Calculated properties

PBEsol+D3(BJ) predicts that tetragonal ordered GaSb₀.₂₅As₀.₅P₀.₂₅ (P-42m, No. 111) (remark: doubtful: the gap is so narrow that the bands may be inverted) has an effective mass of electrons of 0.03 m_0. PBEsol predicts that orthorhombic MnFe₃(0 1 0) surface (Cmmm, No. 65) (t_film = 3.9 Å) (remark: doubtful) has a mean NN distance of 2.354 angstrom, a film thickness measured between the outermost atomic centers of 2.015 angstrom and a minimum nearest-neighbour distance of 2.171 angstrom. optB88-vdW gives W incorporated on the Ti sublattice (WTi) (next to 6 N) in rhombohedral Ti₂CN (R-3m, No. 166) (6.25% W-doped) an electronic density of states near the Fermi level (within about 0.4 eV) of 0.340 states/eV per atom. LDA predicts that neutral antisite Te on the S sublattice (TeS) in hexagonal HfSTe (P-6m2, No. 187) (supercell size: 24 atoms) has an electronic density of states near the Fermi level (within about 0.4 eV) of 0.558 states/eV per atom.